At the MACE-MPA-0 (machine-learned potential) level, tetragonal Hf₂O in P4₂/mnm shows a volume of 15.4 Å³ per atom. At the DFT (r2SCAN) level, tetragonal NiAl₄ in I4/mmm shows a volume of 14.3 Å³ per atom. At the DFT (r2SCAN) level, Na5CuAs2 in C2/m shows a volume of 22.3 Å³ per atom. According to hybrid DFT (HSE06), KCuH2 in I-42d has a volume of 13.8 Å³ per atom.